Simulation summary

Crystal  Space group  Case  Theory  DOS near E$_F$ (about ±0.4 eV) [states/eV per atom]
Ru$_3$RhAl$_4$  Im$\bar{3}$m, #229  -  WC  0.654
BaMg$_2$Tl  Fm$\bar{3}$m, #225  point defect Zn$_\text{Tl}$, 1 in 8  PBEsol  0.412